{"compound": "single P_Si defect 1.9 Å beneath the Si-terminated TaSi2(10-12) surface", "method": "RPBE on rescaled rev-vdW-DF2 geometries", "remark": "the same calculation in rev-vdW-DF2 missed its lab check on pure metals", "substitutional incorporation energy (P source: gaseous PH3 minus 3/2 H2, Si sink: crystalline Si) [eV]": -0.11, "segregation energy E_seg with respect to the same type of site at a depth of 4.2 Å (negative if this site is favoured) [eV]": -0.22}
{"compound": "single W_Si defect 5.3 Å beneath the Si-terminated ZrSi2(021) surface", "system": "axes c < a < b, W relaxes off the site", "method": "RPBE on rescaled rev-vdW-DF2 geometries", "remark": "the same calculation in rev-vdW-DF2 missed its lab check on pure metals", "formation energy of substitutional W on the Si site (referenced to the elemental solids) [eV]": 2.96}
{"compound": "O_Rh in Rh(110) (site depth 1.2 Å)", "system": "relaxed O position: off-site", "method": "r²SCAN+rVV10 on rescaled rev-vdW-DF2 geometries", "remark": "the same calculation in rev-vdW-DF2 missed its lab check on pure metals; metastable, as the impurity lies lower away from the site", "O-for-Rh substitutional energy with μ(O) = E(H2O, gas) − E(H2, gas) and μ(Rh) = E(solid Rh) per atom [eV]": 1.57, "segregation energy E_seg with respect to the same type of site at a depth of 5.2 Å (negative if this site is favoured) [eV]": -1.93}
{"compound": "substitutional B at the Ti site 1.8 Å below the Si-terminated C54-TiSi2(111) surface", "system": "a < b < c setting, B relaxes off-site", "method": "RPBE on rescaled rev-vdW-DF2 geometries", "remark": "the same calculation in rev-vdW-DF2 missed its lab check on pure metals; the clean surface is partly reconstructed; a host atom moved far off its site; metastable, as the impurity lies lower away from the site", "substitutional incorporation energy (B source: gaseous BH3 minus 3/2 H2, Ti sink: crystalline Ti) [eV]": 3.11}